ZrPd₅ (space group Cmmm); DFT (r2SCAN); total magnetic moment per atom: 0.00 Bohr magnetons per atom
ordered Sn₀.₅Ge₀.₅F₂ (space group P2₁); optB86b-vdW; calculated E_gap: 3.77 eV
PtBrCl₂ (space group C2/m); r²SCAN+rVV10; theoretical density: 5.88 g/cm^3; energy above the convex hull of competing phases: 73 meV per atom; atomization energy per atom: 3.02 eV/atom
wurtzite ZnO (space group P6₃mc), carriers: electrons; PBEsol, with the gap widened to HSE06's; electronic part of the relative permittivity after widening the bandgap to that of HSE06: 4.1; total (electronic + ionic) dielectric constant with the gap shifted to that of HSE06: 9.3
CaSnO₃ (space group R3c); DFT (r2SCAN); ion-clamped dielectric constant (r²SCAN): 3.90
Ni₂Zn₂Ga (space group I4/mmm); DFT (r2SCAN); formation energy from the elements: -0.27 eV/atom
CsScSe₂ (space group R3̄m); r²SCAN+rVV10 (remark: without LO-TO splitting); highest optical phonon frequency at Γ: 274 cm-1
Li₂ZnMo₂N₄ (space group P3̄m1), temperature: 300; Boltzmann equation in PET-MAD, on a structure that the potential relaxed and DFT didn't; wave-like tunneling fraction of κ_L at room temperature from the Boltzmann transport equation with a machine learning potential: 1 %; Γ_4ph/Γ_total of heat-carrying modes (300 K, BTE, ML potential): 6 %; Λ_50 at room temperature (phonon BTE, MLIP): 32.7 nm; κ_ph(300 K) along a from Boltzmann transport with a machine-learned force field: 37.01 W m⁻¹ K⁻¹; lattice thermal conductivity along the b axis at room temperature from the Boltzmann transport equation with a machine-learning potential: 37.01 W m⁻¹ K⁻¹; κ_L along c at room temperature (MLIP-BTE): 3.01 W m⁻¹ K⁻¹
columbite CaNb₂O₆, gap: G0W0; the Bethe-Salpeter equation (on r²SCAN's bands); lowest singlet exciton binding energy from the Bethe–Salpeter equation: 1.101 eV; first bright exciton energy above S_1: 173 meV; energy of the first non-dark singlet exciton relative to the lowest singlet: 2 meV; total oscillator strength f_tot of the first bright exciton: 0.15 per nm³; lowest bright exciton oscillator strength for optimally polarised light: 0.5 per nm³; exciton singlet–triplet splitting: 79.7 meV
GaSCl (space group Pmn21); r²SCAN+rVV10; formation energy from the elements: -1.06 eV/atom
AgLaOTe (space group P4/nmm); DFT-PBE; average volume per atom: 22.6 A^3/atom
Lu₄ReTe₂ (space group R3̄m); r²SCAN+rVV10; total magnetic moment per atom: 0.14 Bohr magnetons per atom
KCd₂AlO₄ (space group I4̄2m), wavelength: 1064; crystal optics for second-harmonic generation (r²SCAN's bands, shifted to HSE06's gap); walk-off angle along the optimal phase-matching direction at 1064 nm: 2.2 °; optical anisotropy Δn (1064 nm): 0.084; shortest phase-matching SHG output wavelength: 483 nm
NiAlSi (space group P4/nmm); DFT (r2SCAN); calculated E_gap: 0.00 eV
TeCl (space group R3̄m); r²SCAN+D4; total magnetic moment per atom: 0.00 Bohr magnetons per atom
Ti₂CrFe (space group Fm3̄m); DFT (r2SCAN) (remark: the magnetic order is undecided); maximum atomic magnetic moment μ_max: 2.15 μB; saturation magnetization: 0.39 T; Fermi-level spin polarization magnitude: 73 %; energetic preference for ferromagnetism over the lowest-lying alternative ordering: 41 meV per magnetic atom